Simulation summary

compound	case	theory	remark	electron affinity [eV]
MgBi2Se4	sheet, on the lattice of MgIn2Se4	WC	-	4.53
GeSe (germanium selenide)	ultrathin sheet, +1% biaxial strain in its plane	DFT-PBE	-	3.47
PtSnSe4	ultrathin sheet, +0.5% biaxial strain in its plane	DFT-r2SCAN	-	4.75
SbInSe2Te	ultrathin sheet	DFT-HSE06	doubtful	4.74
Sn2HfS4Se2	ultrathin sheet, +2.4% biaxial strain in its plane	DFT-PBE	doubtful	5.79
Sn2ZrSSe5	ultrathin sheet, on the lattice of TiSn2SSe5	DFT-PBE	doubtful	5.53
BiSb3SeTe5	sheet	HSEsol	doubtful	4.29
BiInSb4Te9	sheet, -1.6% biaxial strain in its plane	HSE06@PBE	doubtful	4.36
InTe (indium monotelluride)	ultrathin sheet, on the lattice of InSe	PBE+D4	-	3.23
GeSb2SeTe3	ultrathin sheet, +1% biaxial strain in its plane	DFT-PBE	doubtful	4.35
GeSSe	ultrathin sheet, on the lattice of SnSSe	HSEsol	doubtful	6.05
GeBiSbS4	ultrathin sheet	MS2	-	4.88
ordered GaSe0.5S0.5	ultrathin sheet, +2% biaxial strain in its plane	DFT-r2SCAN	doubtful	3.99
BiSnSbS4	ultrathin sheet	DFT-r2SCAN	doubtful	5.14
ZrSSe	ultrathin sheet, +1% biaxial strain in its plane	DFT-PBEsol	doubtful	5.21
SnPtS2Te2	sheet	DFT-PBEsol	doubtful	4.32
SnSe2 (tin diselenide)	ultrathin sheet	optB88-vdW	-	5.54
InGaTe2	sheet	DFT-r2SCAN	doubtful	4.02
GaSe (gallium selenide)	ultrathin sheet	DFT-PBEsol	-	3.74
BiScSe2Te	ultrathin sheet	DFT (LDA)	doubtful	4.06
GeBi2Te4	ultrathin sheet, +1.5% biaxial strain in its plane	revPBE	doubtful	4.46
SnBi2Te4	sheet	DFT-PBE	-	3.77
ordered W0.5Mo0.5Se2	ultrathin sheet	rev-vdW-DF2	-	3.73
ordered InSe0.5S0.5	ultrathin sheet	DFT-PBEsol	doubtful	4.54